First-principles data

| Crystal | Symmetry | Functional | Remark | Formation energy per atom [eV per atom] |
|---|---|---|---|---|
| ordered Zn0.5Cd0.5S0.5Se0.25Te0.25 | No. 38 | DFT (LDA) | doubtful: it includes the strain energy of another functional's geometry | -0.58 |
| Mg7Bi2 | No. 162 | DFT-PBEsol | - | -0.05 |
| CaAl2Te4 | I422 | DFT-r2SCAN | - | -0.91 |
| Ge2H12Ga2N2 | No. 14 | rVV10 | - | -0.05 |
| ordered Hf0.5Ti0.5GeO4 | No. 12 | DFT-r2SCAN | - | -2.70 |
| Yb2Co3NiSi4 | C222 | DFT (LDA) | doubtful: it includes the strain energy of another functional's geometry | -0.81 |
| CoNi4Cu2 | No. 12 | DFT-HSE06 | doubtful: the cell isn't fully relaxed | -0.05 |
| SrCd4Ge3 | No. 123 | DFT-r2SCAN | - | -0.19 |